With r2SCAN+rVV10, we obtain for an O atom (in C5HF6O2; bonded to C, and to Hf of the surface) of reacted hexafluoroacetylacetone (enol) (split into C5HF6O2 (on Hf) and H (on O)) on hydroxyl-covered monoclinic HfO$_{2}$(001) with a bridging OH density of 7.6 × 10¹⁴ cm⁻² (at a coverage of 0.95/nm²) (remark: other products may be lower) a bonded O–C distance of 1.26 Å, an adsorbate–surface O–Hf bond length of 2.21 Å and a height relative to the topmost heavy atom of the surface before adsorption of 1.0 Å.